Relaxed structures from a DFT study of these cases:
- an O vacancy with added 2 H near the interface of amorphous HfO2 on amorphous SiO2 (model 2)
- an O vacancy near the interface of amorphous HfO2 on amorphous SiO2 (model 2)

They can include metastable forms and reference structures, such as a clean host or a free molecule. Learned potentials proposed many of the starting structures, and made any amorphous part.

A periodic cell (H2Hf40O149Si35, charge +1, net moment 1 μB), relaxed in r2SCAN:
226
Lattice="11 0 0 0 11 0 0 0 24.807" pbc="T T T"
O 3.129 1.677 0.012
Hf 7.715 1.779 0.292
O 4.955 9.404 0.446
O 2.42 9.903 0.448
O 7.245 8.057 0.496
Hf 1.406 0.75 0.67
O 0.738 7.675 0.71
O 8.71 3.346 1.042
Hf 6.652 4.517 1.108
O 5.336 6.182 1.178
Hf 8.627 9.299 1.269
O 4.549 3.848 1.434
Hf 10.525 4.217 1.461
Hf 4.519 1.869 1.62
O 0.286 2.232 1.64
Hf 3.377 5.559 1.611
O 8.238 0.241 1.71
Hf 5.404 8.063 1.839
O 6.529 2.264 2.01
O 3.37 7.77 1.953
O 1.552 4.511 2.146
Hf 1.549 8.717 2.14
O 0.653 10.681 2.235
O 9.906 8.561 2.491
O 2.744 1.274 2.593
O 7.368 5.247 2.725
O 5.107 0.327 2.913
O 6.817 9.258 2.862
O 10.246 5.519 2.973
Hf 7.069 0.404 3.343
Hf 0.659 1.405 3.529
O 1.151 7.284 3.605
O 3.26 5.688 3.652
O 5.398 7.245 3.936
Hf 1.251 5.202 3.994
Hf 10.097 7.337 4.006
O 2.285 9.674 4.153
Hf 3.612 0.222 4.311
O 10.998 3.218 4.376
Hf 7.189 5.574 4.601
O 7.543 1.821 4.703
O 10.192 0.784 4.79
O 8.232 7.349 4.787
O 7.871 10.19 4.937
O 1.978 1.346 5.049
Hf 6.454 8.656 5.03
O 4.458 1.936 5.064
O 5.503 4.481 5.062
O 10.695 8.909 5.269
O 4.948 10.03 5.293
Hf 4.238 6.067 5.384
O 8.12 4.11 5.461
O 10.935 5.99 5.473
O 2.417 4.57 5.622
Hf 9.439 2.615 5.66
Hf 1.639 8.998 5.927
Hf 6.169 2.708 5.958
Hf 9.46 10.388 6.144
Hf 2.894 2.775 6.196
O 6.26 6.756 6.171
O 3.018 7.523 6.199
O 2.808 10.434 6.867
O 6.033 0.943 7.09
O 8.889 1.115 7.12
O 6.347 9.019 7.09
O 4.507 3.157 7.274
O 10.032 3.804 7.267
Hf 0.026 5.6 7.355
O 0.305 10.165 7.441
O 4.357 5.724 7.62
O 8.935 8.962 7.586
Hf 4.854 10.3 7.564
O 0.958 7.551 7.736
O 1.786 2.211 7.757
O 7.127 3.304 7.772
Hf 7.446 7.444 7.816
O 9.361 6.465 8.068
O 1.789 5.041 8.19
Hf 2.939 6.87 8.303
Hf 1.667 0.223 8.607
Hf 7.286 1.287 8.725
Hf 5.328 4.208 8.781
O 6.981 5.596 8.794
Hf 10.519 8.585 8.778
O 3.885 8.659 8.796
Hf 8.703 4.33 8.912
O 3.575 0.562 9.068
O 6.031 10.704 9.257
Hf 1.448 3.431 9.411
O 10.721 4.603 9.611
O 7.074 8.155 9.579
O 5.812 2.422 9.704
O 8.761 2.463 9.682
O 0.562 1.578 9.77
O 1.505 9.519 9.948
O 3.404 3.549 9.973
O 10.205 10.127 10.194
O 8.234 0.028 10.349
O 2.858 6.707 10.355
O 5.154 5.38 10.473
O 10.591 7.478 10.471
O 8.581 5.394 10.735
Hf 4.408 1.338 10.762
Hf 3.43 8.665 10.829
Hf 9.907 1.148 10.93
Hf 6.792 6.521 10.949
Hf 6.463 9.695 10.969
H 1.49 4.52 11.242
O 5.255 8.011 11.327
O 4.425 10.347 11.284
Hf 10.43 5.378 11.533
Hf 3.513 4.967 11.568
O 6.183 0.983 11.812
O 2.733 1.721 11.832
O 10.156 3.186 11.811
Hf 0.205 8.958 11.789
O 7.833 8.109 11.891
O 0.455 0.337 12.214
O 2.12 8.919 12.602
O 8.735 1.433 12.72
O 4.756 3.861 12.698
O 6.506 5.843 12.787
O 0.309 6.971 12.755
Si 1.7 1.13 12.937
O 7.376 3.374 12.905
Si 7.221 0.861 13.016
Si 9.004 3.223 13.012
H 9.18 4.868 12.994
O 7.326 10.194 12.984
O 2.782 5.993 13.138
O 9.811 9.317 13.108
Si 8.287 8.86 13.233
Si 6.153 4.387 13.348
O 0.534 4.77 13.668
Si 1.339 6.2 13.794
O 2.515 0.115 13.909
O 1.188 2.284 13.948
Si 2.361 9.543 14.13
O 6.694 1.214 14.477
O 9.716 3.088 14.481
Si 0.29 3.438 14.597
O 7.915 8.109 14.584
O 3.691 8.856 14.683
O 6.134 4.376 14.966
O 1.111 9.267 15.137
O 1.348 6.751 15.32
O 5.888 9.926 15.599
O 8.35 5.72 15.658
Si 6.005 0.519 15.757
Si 8.509 7.329 15.872
O 4.518 1.126 15.967
O 10.036 7.776 15.991
Si 4.651 8.95 15.972
O 0.723 3.867 16.08
Si 0.618 8.014 16.071
Si 7.162 4.716 16.163
O 5.201 7.484 16.292
O 7.736 3.357 16.809
O 6.897 0.878 17.055
O 2.637 2.492 17.097
O 7.649 7.727 17.192
O 3.839 9.499 17.253
Si 4.073 1.849 17.357
O 6.366 5.444 17.367
Si 1.346 3.362 17.477
Si 6.197 7.03 17.489
O 0.931 8.235 17.645
Si 6.853 2.361 17.726
O 5.291 2.843 17.757
O 0.161 2.556 18.25
O 1.861 4.53 18.491
O 3.947 0.78 18.56
Si 3.622 10.216 18.691
O 5.574 7.401 18.897
Si 0.839 9.039 19.075
O 2.105 10.015 19.141
O 7.448 2.273 19.195
O 10.557 10.026 19.23
O 9.586 4.291 19.555
Si 10.579 2.996 19.702
O 4.578 9.615 19.832
Si 2.04 4.396 20.112
Si 5.225 8.207 20.237
O 8.17 10.871 20.152
Si 8.145 1.462 20.386
O 9.726 1.85 20.431
O 0.827 8.067 20.368
O 3.499 3.844 20.531
O 7.847 6.193 20.516
O 9.071 8.438 20.507
Si 9.494 9.979 20.453
O 0.872 3.372 20.613
Si 9.063 5.162 20.821
O 1.854 5.805 20.829
O 6.559 8.491 21.077
O 4.264 7.298 21.152
O 10.295 6.051 21.306
Si 7.912 7.645 21.253
Si 0.709 6.8 21.365
O 5.949 4.12 21.593
O 7.34 1.889 21.719
Si 4.372 3.949 21.887
O 10.077 10.383 21.907
O 8.554 4.184 22.007
Si 7.187 3.39 22.337
O 4.223 2.476 22.615
O 3.931 5.271 22.74
Si 4.306 6.876 22.717
O 8.235 7.522 22.842
O 0.919 7.121 22.928
O 3.886 10.746 23.204
O 5.785 6.969 23.337
Si 9.991 10.84 23.449
O 3.479 8.075 23.482
Si 4.242 1.261 23.661
O 8.826 0.922 23.76
O 0.395 0.524 23.86
O 6.882 3.256 23.928
Si 7.241 7.019 24.012
Si 3.686 9.483 24.272
Si 0.964 6.495 24.433
O 9.652 9.617 24.472
O 7.667 5.629 24.642
O 5.534 1.207 24.685
O 10.877 5.299 24.697
O 2.421 5.863 24.753

A periodic cell (H2Hf40O149Si35, charge -1, net moment 1 μB), relaxed in r2SCAN:
226
Lattice="11 0 0 0 11 0 0 0 24.807" pbc="T T T"
Hf 7.729 1.759 0.324
O 4.979 9.361 0.44
O 7.274 8.004 0.506
O 2.441 9.9 0.462
Hf 1.402 0.737 0.689
O 0.753 7.687 0.688
O 8.735 3.32 1.009
Hf 6.603 4.484 1.067
O 5.323 6.173 1.158
Hf 8.61 9.272 1.336
O 4.504 3.847 1.39
Hf 10.534 4.201 1.462
Hf 4.503 1.867 1.61
O 0.284 2.215 1.637
Hf 3.361 5.563 1.619
O 8.237 0.245 1.738
Hf 5.417 8.034 1.873
O 6.499 2.316 1.963
O 3.376 7.764 1.96
O 1.555 4.498 2.133
Hf 1.538 8.706 2.164
O 0.654 10.669 2.237
O 9.971 8.562 2.488
O 2.738 1.268 2.574
O 7.358 5.179 2.659
O 6.877 9.236 2.807
O 5.104 0.317 2.876
O 10.247 5.483 2.967
Hf 7.051 0.344 3.38
Hf 0.654 1.388 3.552
O 1.162 7.239 3.56
O 3.261 5.657 3.653
O 5.41 7.205 3.931
Hf 1.259 5.168 4.003
Hf 10.11 7.308 4.008
O 2.265 9.651 4.166
Hf 3.624 0.19 4.308
O 0.009 3.204 4.365
Hf 7.161 5.524 4.538
O 8.217 7.265 4.576
O 7.529 1.795 4.68
O 10.192 0.765 4.793
O 7.875 10.174 4.931
O 1.979 1.321 5.047
O 5.47 4.427 5.014
O 4.447 1.911 5.061
Hf 6.51 8.596 5.11
O 10.671 8.872 5.298
O 4.987 10.072 5.263
O 8.098 4.073 5.427
Hf 4.257 6.048 5.393
O 10.965 5.99 5.471
O 2.411 4.537 5.625
Hf 9.432 2.598 5.663
Hf 6.166 2.692 5.954
Hf 1.623 8.985 5.971
O 6.29 6.66 6.131
Hf 2.892 2.748 6.211
O 3.007 7.505 6.185
Hf 9.437 10.36 6.174
O 2.777 10.418 6.877
O 6.048 0.944 7.07
O 8.893 1.127 7.097
O 10.021 3.836 7.229
O 6.148 8.929 7.151
O 4.506 3.154 7.274
Hf 0.047 5.623 7.373
O 0.294 10.15 7.474
Hf 4.816 10.334 7.546
O 4.362 5.728 7.612
Hf 7.448 7.467 7.741
O 8.887 9.059 7.682
O 1.77 2.219 7.767
O 7.111 3.326 7.762
O 0.969 7.572 7.752
O 9.379 6.511 8.043
O 1.8 5.043 8.207
Hf 2.946 6.886 8.31
Hf 1.661 0.192 8.674
Hf 7.264 1.304 8.755
Hf 5.34 4.221 8.772
O 6.979 5.611 8.787
Hf 10.475 8.615 8.825
O 3.875 8.652 8.796
Hf 8.701 4.348 8.885
O 3.56 0.601 9.072
O 5.982 10.704 9.21
Hf 1.432 3.414 9.417
O 8.793 2.492 9.633
O 10.722 4.617 9.572
O 7.116 8.175 9.565
O 5.804 2.433 9.723
O 0.528 1.555 9.769
O 3.384 3.561 9.998
O 1.64 9.56 10.01
O 10.213 10.041 10.25
O 8.042 0.202 10.374
O 2.877 6.718 10.365
O 5.168 5.374 10.473
O 10.662 7.441 10.476
O 8.592 5.41 10.711
Hf 4.394 1.365 10.802
Hf 3.452 8.695 10.826
Hf 9.826 1.085 10.889
Hf 6.798 6.552 10.911
Hf 6.519 9.695 10.863
H 1.469 4.562 11.239
O 5.289 8.011 11.302
O 4.482 10.363 11.266
Hf 10.437 5.415 11.497
Hf 3.503 5.01 11.553
O 2.686 1.739 11.834
O 10.157 3.196 11.79
Hf 0.202 9.006 11.771
O 7.887 8.121 11.87
O 5.99 1.2 12.054
O 0.424 0.335 12.228
O 2.126 8.926 12.621
O 8.7 1.469 12.693
O 4.743 3.948 12.728
O 6.533 5.899 12.78
O 0.278 6.984 12.79
Si 1.664 1.134 12.935
O 7.387 3.439 12.941
O 7.3 10.229 12.918
Si 7.189 0.898 13.033
Si 9.011 3.246 12.983
H 9.214 4.899 12.976
O 2.775 6.034 13.144
O 9.815 9.355 13.135
Si 8.288 8.907 13.201
Si 6.159 4.452 13.341
O 0.567 4.768 13.693
Si 1.329 6.218 13.792
O 2.504 0.134 13.912
O 1.168 2.269 13.98
Si 2.366 9.561 14.124
O 9.705 3.112 14.47
O 6.86 1.172 14.58
Si 0.28 3.443 14.596
O 7.902 8.166 14.57
O 3.712 8.899 14.686
O 6.128 4.435 14.97
O 1.138 9.286 15.167
O 1.334 6.758 15.334
O 8.354 5.761 15.657
O 5.918 9.921 15.67
Si 6.072 0.512 15.804
Si 8.499 7.378 15.845
O 4.582 1.141 15.975
O 10.026 7.824 15.997
Si 4.654 8.96 15.98
O 0.699 3.845 16.1
Si 0.615 8.03 16.068
Si 7.171 4.745 16.152
O 5.183 7.482 16.298
O 7.73 3.375 16.801
O 6.91 0.88 17.14
O 2.663 2.494 17.08
O 7.637 7.762 17.175
O 3.831 9.496 17.263
Si 4.099 1.853 17.354
O 6.391 5.462 17.379
Si 1.359 3.343 17.472
Si 6.199 7.045 17.482
Si 6.87 2.388 17.746
O 0.924 8.236 17.653
O 5.301 2.854 17.792
O 0.197 2.521 18.271
O 1.872 4.509 18.493
O 3.945 0.783 18.556
Si 3.623 10.218 18.695
O 5.571 7.409 18.893
Si 0.84 9.036 19.079
O 7.493 2.324 19.208
O 2.108 10.015 19.154
O 10.565 10.029 19.246
O 9.618 4.277 19.552
Si 10.604 2.979 19.712
O 4.581 9.62 19.838
Si 2.055 4.386 20.113
O 8.178 10.876 20.127
Si 5.224 8.206 20.238
Si 8.163 1.463 20.383
O 9.749 1.838 20.445
O 0.829 8.06 20.369
O 3.515 3.843 20.531
O 7.856 6.176 20.507
O 9.062 8.429 20.485
Si 9.489 9.97 20.46
O 0.894 3.361 20.627
Si 9.071 5.144 20.815
O 1.858 5.8 20.817
O 6.566 8.481 21.066
O 4.262 7.297 21.15
Si 7.916 7.629 21.249
O 10.299 6.04 21.296
Si 0.712 6.791 21.364
O 5.962 4.101 21.591
O 7.342 1.867 21.708
Si 4.385 3.934 21.894
O 10.049 10.356 21.923
O 8.563 4.154 21.989
Si 7.196 3.362 22.341
O 4.225 2.457 22.604
O 3.95 5.265 22.734
Si 4.309 6.877 22.721
O 8.241 7.506 22.831
O 0.92 7.11 22.921
O 3.889 10.723 23.203
O 5.792 6.992 23.315
O 3.473 8.068 23.477
Si 9.964 10.818 23.474
O 8.821 0.927 23.747
Si 4.236 1.241 23.662
O 0.384 0.473 23.876
O 6.877 3.211 23.917
Si 7.246 7 24.01
Si 3.698 9.466 24.291
Si 0.966 6.491 24.437
O 9.586 9.61 24.492
O 7.635 5.577 24.573
O 5.521 1.182 24.682
O 10.874 5.301 24.694
O 2.421 5.855 24.738
O 3.113 1.67 24.796

A periodic cell (H2Hf40O149Si35, charge +2), relaxed in r2SCAN:
226
Lattice="11 0 0 0 11 0 0 0 24.807" pbc="T T T"
O 3.128 1.678 0.021
O 2.481 5.821 0.03
Hf 7.707 1.783 0.27
O 2.393 9.884 0.448
O 7.231 8.091 0.495
O 4.915 9.416 0.463
Hf 1.399 0.749 0.644
O 0.77 7.627 0.7
O 8.706 3.337 1.029
Hf 6.636 4.527 1.087
O 5.33 6.181 1.237
Hf 8.653 9.32 1.221
O 4.542 3.848 1.501
Hf 10.515 4.199 1.459
Hf 4.506 1.87 1.628
O 0.291 2.226 1.605
O 8.248 0.244 1.689
Hf 3.361 5.55 1.734
Hf 5.385 8.082 1.835
O 6.532 2.227 2.014
O 3.353 7.733 2.026
Hf 1.514 8.711 2.127
O 1.533 4.51 2.198
O 0.632 10.69 2.216
O 9.964 8.599 2.427
O 2.723 1.273 2.607
O 7.382 5.171 2.725
O 5.085 0.354 2.949
O 10.227 5.568 2.933
O 6.785 9.296 2.86
Hf 7.06 0.44 3.308
Hf 0.63 1.393 3.495
O 1.154 7.299 3.647
O 3.195 5.525 3.877
O 5.359 7.289 3.937
Hf 1.124 5.198 4.027
Hf 10.075 7.384 3.966
O 10.829 3.194 4.242
O 2.257 9.71 4.151
Hf 3.58 0.258 4.329
Hf 7.24 5.554 4.58
O 7.52 1.841 4.715
O 8.197 7.387 4.678
O 10.194 0.762 4.819
O 7.883 10.223 4.925
Hf 6.475 8.699 4.989
O 1.919 1.399 5.061
O 4.381 1.999 5.074
O 5.524 4.516 5.066
O 10.683 8.932 5.242
O 4.92 10.03 5.29
O 10.78 6.05 5.448
Hf 4.345 6.18 5.402
O 8.141 4.133 5.504
Hf 9.402 2.586 5.624
Hf 6.108 2.722 5.947
O 1.784 4.453 5.859
Hf 1.629 8.961 5.891
O 6.32 6.762 6.132
Hf 9.461 10.371 6.143
Hf 2.793 2.795 6.247
O 3.034 7.521 6.211
O 2.773 10.401 6.865
O 6.384 9.01 7.047
O 5.965 0.95 7.055
O 8.868 1.069 7.178
Hf 0.225 5.422 7.228
O 4.461 3.215 7.266
O 10.067 3.721 7.251
O 8.971 8.859 7.522
O 0.319 10.053 7.484
Hf 4.828 10.252 7.517
O 4.407 5.749 7.594
O 0.996 7.423 7.718
Hf 7.484 7.419 7.743
O 1.836 2.135 7.84
O 7.133 3.292 7.774
O 9.427 6.322 7.998
Hf 2.98 6.851 8.343
O 1.903 4.963 8.353
Hf 1.705 0.109 8.648
Hf 7.25 1.216 8.659
Hf 10.53 8.464 8.729
Hf 5.351 4.175 8.783
Hf 8.742 4.453 8.78
O 7.005 5.599 8.764
O 3.95 8.619 8.782
O 3.603 0.518 9.072
O 6.026 10.626 9.148
Hf 1.503 3.326 9.491
O 7.163 8.116 9.52
O 10.765 4.508 9.593
O 0.441 1.473 9.734
O 5.842 2.375 9.701
O 8.677 2.54 9.833
O 3.47 3.492 10.045
O 1.685 9.488 10.01
O 10.242 9.897 10.202
O 8.074 0.132 10.298
O 2.934 6.703 10.409
O 10.736 7.331 10.412
O 5.209 5.335 10.473
H 8.115 2.747 10.599
O 8.639 5.386 10.729
Hf 4.422 1.335 10.783
Hf 3.502 8.679 10.846
Hf 6.56 9.634 10.816
Hf 9.916 0.79 10.873
Hf 6.826 6.506 10.934
H 1.507 4.47 11.273
O 5.343 7.971 11.277
O 4.566 10.335 11.257
Hf 10.523 5.397 11.405
Hf 3.552 4.965 11.587
O 2.643 1.681 11.728
Hf 0.272 8.878 11.749
O 7.945 8.068 11.813
O 10.007 3.393 11.973
O 6.028 1.216 12.053
O 0.422 0.29 12.223
O 2.178 8.913 12.621
O 8.686 1.314 12.688
O 4.815 3.922 12.741
O 0.315 6.979 12.745
O 6.573 5.88 12.793
Si 1.671 1.124 12.902
O 7.269 10.125 12.88
O 7.501 3.497 13.001
O 9.83 9.348 13.029
Si 7.139 0.756 13.061
Si 8.98 2.913 13.112
O 2.723 5.893 13.174
Si 8.323 8.837 13.165
Si 6.204 4.446 13.399
O 0.365 4.827 13.704
O 1.156 2.337 13.837
Si 1.294 6.191 13.821
O 2.499 0.146 13.889
Si 2.393 9.566 14.141
O 9.7 3.01 14.55
O 7.95 8.106 14.525
O 6.896 1.095 14.594
Si 0.271 3.445 14.585
O 3.748 8.928 14.691
O 6.155 4.434 15.009
O 1.153 9.285 15.156
O 1.335 6.767 15.331
O 8.388 5.742 15.662
O 5.954 9.891 15.712
Si 8.525 7.362 15.85
Si 6.091 0.482 15.857
O 4.6 1.115 15.965
O 0.764 3.845 16.047
O 10.044 7.836 15.974
Si 4.667 8.95 16.015
Si 0.628 8.043 16.09
Si 7.201 4.746 16.202
O 5.184 7.465 16.314
O 7.745 3.366 16.828
O 2.635 2.421 17.052
O 6.924 0.891 17.172
O 7.649 7.772 17.151
Si 4.095 1.838 17.34
O 3.829 9.491 17.279
O 6.428 5.475 17.417
Si 1.372 3.328 17.451
Si 6.217 7.059 17.5
O 5.281 2.87 17.748
O 0.931 8.243 17.666
Si 6.849 2.403 17.773
O 0.152 2.578 18.227
O 1.922 4.492 18.443
O 3.981 0.781 18.554
Si 3.614 10.228 18.709
O 5.615 7.458 18.908
Si 0.833 9.062 19.09
O 2.087 10.059 19.14
O 10.541 10.04 19.21
O 7.419 2.366 19.255
O 9.599 4.33 19.557
Si 10.582 3.026 19.685
O 4.543 9.623 19.869
Si 2.062 4.398 20.069
O 8.156 10.921 20.134
Si 5.224 8.228 20.257
Si 8.141 1.507 20.401
O 9.725 1.888 20.422
O 0.828 8.113 20.405
Si 9.472 10.012 20.427
O 3.51 3.849 20.522
O 7.848 6.221 20.524
O 9.044 8.475 20.499
O 0.887 3.39 20.582
O 1.855 5.831 20.729
Si 9.07 5.196 20.827
O 6.545 8.518 21.117
O 4.277 7.287 21.156
O 10.3 6.087 21.319
Si 7.904 7.673 21.261
Si 0.735 6.802 21.352
O 5.94 4.143 21.608
O 7.354 1.914 21.755
Si 4.362 3.955 21.888
O 10.07 10.418 21.876
O 8.551 4.219 22.014
Si 7.186 3.424 22.345
O 4.214 2.482 22.616
O 3.898 5.272 22.738
Si 4.302 6.867 22.72
O 1.014 7.033 22.925
O 8.229 7.542 22.851
O 3.867 10.752 23.21
O 5.775 6.942 23.364
Si 10.003 10.857 23.417
O 3.48 8.071 23.487
Si 4.236 1.268 23.66
O 0.411 0.535 23.823
O 8.836 0.925 23.762
O 6.869 3.292 23.941
Si 7.238 7.036 24.019
Si 3.662 9.483 24.265
Si 1.028 6.433 24.44
O 9.681 9.62 24.435
O 5.529 1.219 24.682
O 10.934 5.241 24.689
O 7.682 5.664 24.677

A periodic cell (H2Hf40O149Si35, charge +1, net moment 1 μB), relaxed in r2SCAN:
226
Lattice="11 0 0 0 11 0 0 0 24.807" pbc="T T T"
O 3.124 1.667 0.003
O 2.475 5.817 0.03
Hf 7.722 1.784 0.278
O 2.404 9.872 0.449
O 7.23 8.059 0.504
O 4.926 9.394 0.453
Hf 1.399 0.728 0.631
O 0.766 7.632 0.703
O 8.713 3.332 1.041
Hf 6.627 4.508 1.116
O 5.325 6.168 1.247
Hf 8.623 9.304 1.27
O 4.524 3.842 1.495
Hf 10.525 4.193 1.49
Hf 4.501 1.864 1.615
O 0.305 2.217 1.573
O 8.243 0.252 1.694
Hf 3.35 5.546 1.746
Hf 5.382 8.067 1.844
O 6.522 2.256 1.992
O 3.348 7.73 2.021
Hf 1.511 8.703 2.149
O 1.536 4.514 2.214
O 0.637 10.68 2.202
O 9.963 8.588 2.449
O 2.727 1.263 2.591
O 7.376 5.171 2.739
O 6.801 9.29 2.835
O 5.089 0.359 2.935
O 10.22 5.566 2.95
Hf 7.058 0.452 3.317
Hf 0.649 1.397 3.478
O 1.157 7.282 3.652
O 3.209 5.533 3.871
O 5.343 7.314 3.936
Hf 10.089 7.367 3.997
Hf 1.133 5.183 4.066
O 10.864 3.206 4.186
O 2.255 9.704 4.155
Hf 3.578 0.254 4.327
Hf 7.266 5.556 4.602
O 7.505 1.88 4.683
O 8.198 7.406 4.67
O 10.197 0.767 4.755
O 7.872 10.238 4.903
Hf 6.468 8.703 4.988
O 1.923 1.4 5.05
O 4.389 1.988 5.079
O 5.553 4.517 5.067
O 10.696 8.922 5.254
O 4.93 10.051 5.273
Hf 4.35 6.171 5.413
O 8.209 4.177 5.539
O 10.762 6.017 5.482
Hf 9.44 2.598 5.595
O 1.853 4.447 5.851
Hf 1.634 8.966 5.926
Hf 6.114 2.716 5.957
O 6.33 6.77 6.119
Hf 9.465 10.388 6.114
O 3.056 7.532 6.207
Hf 2.811 2.787 6.257
O 2.785 10.417 6.86
O 6.342 9.01 7.039
O 5.982 0.949 7.059
O 8.867 1.077 7.094
O 10.188 3.571 7.212
O 4.481 3.226 7.275
Hf 0.149 5.427 7.316
O 8.915 8.969 7.516
O 0.322 10.072 7.485
Hf 4.826 10.271 7.526
O 4.417 5.757 7.591
O 1.012 7.481 7.718
O 7.133 3.297 7.758
Hf 7.478 7.459 7.752
O 1.864 2.136 7.854
O 9.43 6.525 8.079
Hf 2.97 6.85 8.33
O 1.904 4.987 8.365
Hf 1.715 0.114 8.669
Hf 7.248 1.244 8.678
H 9.661 2.186 8.685
O 7.013 5.644 8.732
Hf 10.482 8.463 8.702
Hf 5.413 4.193 8.777
Hf 8.788 4.487 8.768
O 3.934 8.632 8.79
O 3.626 0.524 9.071
O 6.047 10.624 9.146
O 9.047 2.353 9.43
Hf 1.531 3.34 9.491
O 7.158 8.143 9.533
O 10.785 4.547 9.579
O 5.874 2.378 9.715
O 0.516 1.468 9.767
O 3.489 3.489 10.057
O 1.702 9.541 10.061
O 10.225 9.93 10.188
O 8.039 0.197 10.364
O 2.943 6.711 10.408
O 10.771 7.364 10.411
O 5.23 5.338 10.472
Hf 4.43 1.35 10.789
O 8.661 5.434 10.758
Hf 3.506 8.684 10.845
Hf 6.556 9.646 10.829
Hf 9.898 0.837 10.879
Hf 6.84 6.517 10.929
H 1.528 4.473 11.273
O 5.345 7.977 11.288
O 4.575 10.343 11.254
Hf 10.528 5.429 11.391
Hf 3.559 4.983 11.576
Hf 0.271 8.92 11.729
O 2.672 1.675 11.758
O 7.948 8.091 11.817
O 9.988 3.35 11.897
O 5.98 1.241 12.113
O 0.417 0.313 12.232
O 2.171 8.923 12.636
O 8.666 1.319 12.703
O 0.301 7.011 12.749
O 4.805 3.954 12.756
O 6.572 5.909 12.798
Si 1.672 1.131 12.909
O 7.253 10.136 12.901
O 7.489 3.524 13.024
O 9.829 9.376 13.034
Si 7.124 0.77 13.075
Si 8.961 2.928 13.059
O 2.714 5.909 13.167
Si 8.326 8.86 13.167
Si 6.199 4.476 13.4
O 0.35 4.842 13.67
O 1.165 2.359 13.832
Si 1.283 6.209 13.802
O 2.474 0.154 13.922
Si 2.379 9.571 14.149
O 9.692 3.038 14.499
O 7.958 8.119 14.529
O 6.897 1.093 14.618
Si 0.258 3.462 14.554
O 3.737 8.935 14.704
O 6.136 4.469 15.015
O 1.15 9.282 15.18
O 1.317 6.758 15.328
O 8.382 5.749 15.674
O 5.946 9.884 15.733
Si 6.083 0.476 15.865
Si 8.519 7.37 15.852
O 4.589 1.103 15.974
O 0.745 3.857 16.026
O 10.037 7.838 16.002
Si 4.655 8.948 16.024
Si 0.624 8.034 16.097
Si 7.19 4.754 16.201
O 5.168 7.461 16.325
O 7.723 3.365 16.822
O 2.622 2.426 17.039
O 6.905 0.887 17.19
O 7.637 7.78 17.152
Si 4.077 1.834 17.34
O 3.821 9.485 17.294
Si 1.356 3.336 17.427
O 6.428 5.478 17.43
Si 6.21 7.061 17.505
O 0.933 8.222 17.678
Si 6.831 2.405 17.773
O 5.262 2.866 17.755
O 0.138 2.582 18.204
O 1.909 4.49 18.433
O 3.948 0.782 18.56
Si 3.602 10.224 18.72
O 5.61 7.464 18.914
Si 0.826 9.042 19.1
O 2.079 10.04 19.159
O 10.533 10.02 19.218
O 7.41 2.369 19.253
O 9.591 4.324 19.549
Si 10.571 3.019 19.667
O 4.54 9.626 19.88
Si 2.053 4.387 20.059
O 8.148 10.91 20.114
Si 5.216 8.226 20.266
Si 8.133 1.496 20.389
O 9.719 1.875 20.399
O 0.816 8.095 20.415
Si 9.455 9.994 20.429
O 3.502 3.838 20.513
O 7.834 6.206 20.527
O 9.024 8.456 20.493
O 0.88 3.373 20.563
O 1.841 5.814 20.73
Si 9.058 5.181 20.824
O 6.536 8.509 21.13
O 4.27 7.277 21.157
O 10.288 6.071 21.318
Si 7.891 7.655 21.271
Si 0.723 6.783 21.363
O 5.935 4.121 21.6
O 7.348 1.893 21.744
Si 4.356 3.937 21.881
O 10.032 10.394 21.884
O 8.545 4.194 22.002
Si 7.179 3.401 22.343
O 4.21 2.459 22.599
O 3.893 5.255 22.729
Si 4.297 6.852 22.724
O 0.999 7.015 22.932
O 8.222 7.516 22.855
O 3.869 10.732 23.203
O 5.771 6.925 23.363
Si 9.98 10.836 23.429
O 3.474 8.057 23.482
Si 4.237 1.249 23.653
O 0.41 0.475 23.814
O 8.851 0.949 23.753
O 6.868 3.271 23.934
Si 7.232 7.01 24.031
Si 3.665 9.467 24.268
Si 1.02 6.428 24.457
O 9.617 9.619 24.453
O 5.528 1.203 24.674
O 10.926 5.239 24.712
O 7.666 5.63 24.675
